Crystal; Space group; Case; Functional; Near-Fermi-level density of states (DOS, window half-width ≈ 0.2 eV) [states/eV per atom]
intermetallic W₃Pt; Pm3̄n, cubic; biaxially strained by +2% in the (001) plane; HSE06; 0.691